Simulation summary

We ran HISS on a (10-10) slab of SnNiCuAg in R-3m (5.0 Å film) and found that its mean density of states in a window of roughly ±0.2 eV centred on E<sub>F</sub> is 0.411 states/eV per atom.

When a (001)-oriented film of ZnZr<sub>2</sub>Mg<sub>2</sub> (about 10 Å thick (on the ordered crystal's own axes), with Hg for the outermost Mg) is calculated with optB88-vdW, the mean density of states in a window of roughly ±0.2 eV centred on E<sub>F</sub> is 0.717 states/eV per atom.

We ran SG4 on a 2D sheet of Sn<sub>2</sub>TaS<sub>2</sub>Se<sub>4</sub> in C2/m (2 layers) and found that its mean density of states in a window of roughly ±0.2 eV centred on E<sub>F</sub> is 0.194 states/eV per atom.

We ran BLYP on Ti<sub>6</sub>BP<sub>2</sub> in P-62m and found that its mean density of states in a window of roughly ±0.2 eV centred on E<sub>F</sub> is 0.359 states/eV per atom.